Calculated properties

Task: estimate the r²SCAN result for tetragonal Sr2Pt3InGe4 (P-4m2).
Answer: L* (CIELAB colour) 75, CIELAB a* -3, CIELAB b* 1 and metric chroma C*ab 3

Task: estimate the r²SCAN result for Ag2Au8Ga (C2/m).
Answer: L* (CIELAB colour) 88, CIELAB a* 2, CIELAB b* 20 and metric chroma C*ab 20

Q: What does r²SCAN give for tetragonal Mg4AuGa (P4/mmm)?
A: The L* (CIELAB colour) is 81, the CIELAB a* is 14, the CIELAB b* is 1 and the metric chroma C*ab is 14.

Task: estimate the r²SCAN result for tetragonal Ca2Rh4SnSb3 (P-4m2).
Answer: L* (CIELAB colour) 76, CIELAB a* 2, CIELAB b* 12 and metric chroma C*ab 12

Task: estimate the r²SCAN result for monoclinic Sr3Cu4Si2 (C2/m).
Answer: L* (CIELAB colour) 79, CIELAB a* -2, CIELAB b* 5 and metric chroma C*ab 5

Q: What does r²SCAN give for tetragonal Sr2MgGa4Al3 (P-4m2)?
A: The L* (CIELAB colour) is 81, the CIELAB a* is -3, the CIELAB b* is 0.00 and the metric chroma C*ab is 3.

Q: What does r²SCAN give for monoclinic Sr2RhAu (P2_1/m)?
A: The L* (CIELAB colour) is 75, the CIELAB a* is 0.00, the CIELAB b* is 0.00 and the metric chroma C*ab is 1.

Q: What does r²SCAN give for tetragonal Sr2Au3SnGe4 (P-4m2)?
A: The L* (CIELAB colour) is 79, the CIELAB a* is -3, the CIELAB b* is 5 and the metric chroma C*ab is 6.

Q: What does r²SCAN give for orthorhombic LaMg2Ru (Pnma)?
A: The L* (CIELAB colour) is 77, the CIELAB a* is -2, the CIELAB b* is 0.00 and the metric chroma C*ab is 2.

Q: What does r²SCAN give for hexagonal Co3Ni (P6_3/mmc)?
A: The L* (CIELAB colour) is 87, the CIELAB a* is -1, the CIELAB b* is 2 and the metric chroma C*ab is 2.

Task: estimate the r²SCAN result for Sc4AuIn3 (P4/mmm).
Answer: L* (CIELAB colour) 75, CIELAB a* -1, CIELAB b* -1 and metric chroma C*ab 1

Task: estimate the r²SCAN result for LaPdAl3 (I-4m2).
Answer: L* (CIELAB colour) 76, CIELAB a* 0.00, CIELAB b* -5 and metric chroma C*ab 5

Q: What does r²SCAN give for V5MnRu4 (P4/mmm)?
A: The L* (CIELAB colour) is 80, the CIELAB a* is 2, the CIELAB b* is -2 and the metric chroma C*ab is 3.

Q: What does r²SCAN give for cubic CaLaMgGa (F-43m)?
A: The L* (CIELAB colour) is 85, the CIELAB a* is -5, the CIELAB b* is -2 and the metric chroma C*ab is 5.

Task: estimate the r²SCAN result for orthorhombic NbW2MoB4 (Amm2).
Answer: L* (CIELAB colour) 78, CIELAB a* 2, CIELAB b* 1 and metric chroma C*ab 2

Task: estimate the r²SCAN result for orthorhombic Y2IrSi (Amm2).
Answer: L* (CIELAB colour) 79, CIELAB a* 1, CIELAB b* 0.00 and metric chroma C*ab 1